Simulation summary

Q: What does r²SCAN+rVV10 give for the reaction CCTBA → C12H9Co2O6* + H* (by C-H scission; CCTBA = dicobalt hexacarbonyl tert-butylacetylene) at a full inhibitor layer of butanethiol (bound by BuSH → C4H9S* + ½ H2; 5.7 per nm²), less one molecule per cell, on bare Ru(0001) (1.57 nm² cell) (remark: not checked against measurements)?
A: The reaction energy from the separated reactants to the adsorbed products is 1.34 eV.

Task: estimate the rev-vdW-DF2//r²SCAN+rVV10 result for the reaction Ru(tmm)(CO)3 → RuC6H6O2* + CO* (Ru(tmm)(CO)3 = tricarbonyl(trimethylenemethane)ruthenium) at a full inhibitor layer of (dimethylamino)trimethylsilane (bound by SiMe3(NMe2) → SiC3H9* + C2H6N*; 1.1 per nm²), less one molecule per cell, on (110) face of molybdenum with a half monolayer of atomic oxygen adsorbed in threefold hollow positions (2×1 periodicity) (supercell area of 1.82 nm²) (remark: not checked against measurements).
Answer: reaction energy from the separated reactants to the adsorbed products -0.56 eV

Task: estimate the r²SCAN+rVV10 result for the reaction Hf(MeCp)2Me(OMe) → Hf(MeCp)2(OMe)* + Me* (Hf(MeCp)2Me(OMe) = methoxo(methyl)bis(methylcyclopentadienyl)hafnium) on amorphous HfO2 with 6.7 F per nm² (1.19 nm² cell) (remark: not checked against measurements; one patch of a glass that a learned potential made; the slab has a lower form).
Answer: reaction energy to the adsorbed products relative to the separated reactants (annealed surface) -1.48 eV

Q: What does r²SCAN+rVV10 give for the reaction MoF6 → MoF5* + F* (opening one of the surface's Si-Ge bonds) on Si0.5Ge0.5(100)-(2×1), with one H on each dimer atom (1.22 nm² cell) (remark: not checked against measurements; one random arrangement of the alloy)?
A: The reaction energy from the separated reactants to the adsorbed products is -0.55 eV.

Task: estimate the r²SCAN+rVV10 result for the reaction Si-H* + RuO4 → Si-(RuO4·H)* on H-terminated Si(110) (one H per top-layer Si atom) (supercell area of 1.25 nm²) (remark: not checked against measurements).
Answer: reaction energy from the separated reactants to the adsorbed products -2.90 eV

Q: What does rev-vdW-DF2//r²SCAN+rVV10 give for the reaction InMe3 → InMe2* + Me* (InMe3 = trimethylindium) at a full inhibitor layer of butanethiol (bound by BuSH → C4H9S* + ½ H2; 5.6 per nm²), less one molecule per cell, on bare TiN(100) surface (supercell area of 1.78 nm²) (remark: not checked against measurements; other bonds change too; the inhibitors move aside, over an unknown barrier; the reference layer relaxed to a lower form)?
A: The reaction energy from the separated reactants to the adsorbed products is 0.38 eV.

Q: What does rev-vdW-DF2//r²SCAN+rVV10 give for the reaction [C3H7O]* + Ru(EtCp)2 → EtCp* + [C3H7O]Ru(EtCp) (Ru(EtCp)2 = bis(ethylcyclopentadienyl)ruthenium) at a full inhibitor layer of isopropanol (bound by iPrOH → C3H7O* + ½ H2; 3.4 per nm²) on bare Cu(111) (1.48 nm² cell) (remark: not checked against measurements)?
A: The ΔE, separated reactants → separated products is 2.39 eV.

Task: estimate the HSE06-D3(BJ)//r²SCAN+rVV10 result for the reaction F* + Hf(NEtMe)4 → NEtMe* + HfF(NEtMe)3 (Hf(NEtMe)4 = tetrakis(ethylmethylamido)hafnium) on amorphous SiO2 with 4.1 F per nm² (1.45 nm² cell) (remark: not checked against measurements; one patch of a glass that a learned potential made; the slab has a lower form).
Answer: reaction energy from the separated reactants to the adsorbed products -1.25 eV, ΔE, separated reactants → separated products -0.72 eV and byproduct desorption energy, E_des 0.54 eV